Simulation summary

[r2SCAN] Al3RhTi2 [P63/mmc, #194]: (ρλ)_max (worst transport axis) = 30.3 ×10⁻¹⁶ Ω m², current spin polarisation P = 21 %
[r²SCAN+rVV10] Na4Se4Sn [P-421c, #114]: Vzz at the Na nucleus = -0.72 ×10²¹ V/m², EFG asymmetry (Na) = 0.72, Na quadrupolar coupling constant CQ (absolute value) = 1.81 MHz, highest pure quadrupole resonance frequency of sodium = 0.977 MHz, Vzz at the Sn nucleus = 2.66 ×10²¹ V/m², EFG asymmetry (Sn) = 0.00
[r²SCAN+rVV10] Cu2PdSiTe4 [I-42m, #121]: (ρλ)_max (worst transport axis) = 25.2 ×10⁻¹⁶ Ω m²
[r²SCAN+rVV10] P2S6Sn2 [R-3, #148]: electron effective mass = 0.97 m_e
[r²SCAN+rVV10] CuIn5Te8 [C2, #5]: effective mass of holes in the a direction = 0.27 m_e, hole eff. mass (b direction) = 0.72 m_e, c-axis hole mass mh,c = 2.7 m_e
[r²SCAN+rVV10] C16H15N3 [P-1, #2]: average volume per atom = 8.7 A^3/atom
[r2SCAN] GaNbO8Sr4 [P21/c, #14]: per-atom electron population of the occupied O(2p) states = 5.1, occupied O 2p band center relative to the valence band maximum = -1.48 eV
[r2SCAN] CaPdSn [Pnma, #62]: 400–700 nm absorption cross section per volume of a sphere in water in the small-particle limit = 23 μm²/μm³, 700–1350 nm absorption cross section per volume of a sphere in water in the small-particle limit = 6.5 μm²/μm³
[r²SCAN+rVV10] CaGeTe2 [R-3m, #166]: energy above the convex hull = 101 meV per atom, cohesive energy Ec = 3.72 eV/atom, density ρ = 5.19 g cm⁻³, formation enthalpy with spin-orbit coupling = -0.889 eV/atom
[r2SCAN] Ga3LaY [Cmcm, #63]: wavelength of the reflectance dip = 560 nm, reflectivity at the bottom of the spectral dip = 42 %
[r²SCAN+rVV10] C5H4N2O5Pb [P21/c, #14]: in-plane electron mass = 2.8 m_e, density-of-states mass of conduction electrons = 2.4 m_e, effective density of states in the conduction band at 300 K = 9.4e+19 cm⁻³, E_CB2 − E_CB1 = 0.00 eV, effective mass of holes = 4.9 m_e, effective hole mass in the layer plane = 4.6 m_e
[r2SCAN] PrCo2B2C [I4/mmm]: B0 = 170 GPa
[r²SCAN+rVV10] BaPS4Tl [P21/m, #11]: B0 = 22 GPa
[r²SCAN+rVV10] Ba4ClI2Rh [P2/m, #10]: g(EF) = 0.62 per eV per atom
[r2SCAN] AcAmO7Zr2 [Imma, #74]: total magnetic moment per atom = 0.55 μB/atom
[r²SCAN+U] NiO6PbTe [P-31c, #163]: me* (∥ ab) = 0.25 m_e, effective electron mass in the c direction = 0.29 m_e